DFT results

t-HfO2, Be replacing Hf (BeHf) / DD-RSH-CAM (remark: this charge state isn't settled) / shortest Be–O separation, defect charge +2 1.69 Å / Be dopant offset from the lattice site at q = +2 0.90 Å / shortest Be–O separation, defect charge +1 1.66 Å / Be dopant offset from the lattice site at q = +1 0.68 Å / shortest Be–O separation, defect charge -2 1.63 Å / Be dopant offset from the lattice site at q = -2 0.97 Å
bixbyite In2O3 (space group #206), Be replacing In (BeIn), Wyckoff position 24d, coordinated by 6 O at an average distance of 2.19 Å / DD-RSH-CAM / shortest Be–O separation, defect charge -1 1.61 Å / Be dopant offset from the lattice site at q = -1 0.87 Å
Cu2O (space group Pn-3m), Be on Cu's site / DD-RSH-CAM (remark: this charge state isn't settled) / shortest Be–O separation, defect charge +1 1.46 Å / Be dopant offset from the lattice site at q = +1 0.12 Å / shortest Be–O separation, defect charge 0 1.51 Å / Be dopant offset from the lattice site at q = 0 0.40 Å
rock-salt MgO, Be replacing Mg (BeMg) / DD-RSH-CAM / shortest Be–O separation, defect charge +2 1.65 Å / Be dopant offset from the lattice site at q = +2 0.63 Å / shortest Be–O separation, defect charge +1 1.58 Å / Be dopant offset from the lattice site at q = +1 0.75 Å / shortest Be–O separation, defect charge 0 1.62 Å / Be dopant offset from the lattice site at q = 0 0.68 Å
GaInZnO4 (space group #160), Be replacing Zn (BeZn) / r2SCAN (remark: this charge state isn't settled) / shortest Be–O separation, defect charge +1 1.71 Å / Be dopant offset from the lattice site at q = +1 0.14 Å